DFT (r2SCAN) predicts that an electron trapped by its own lattice distortion in PtS (platinum sulfide) (P4<sub>2</sub>/mmc, no. 131) (remark: no self-trapped carrier was found) has a trapping energy of 0.00 eV.